Computed values

LDA run on Ta4SnSe10 [R3m] finished: computed bandgap = 0.00 eV
MACE-MPA-0 (machine-learned potential) run on LaAu₃Al₇ [R3̄c, No. 167] finished: wavenumber of the lowest-lying optical phonon at the Brillouin zone centre (negative if imaginary) = 76.77 cm-1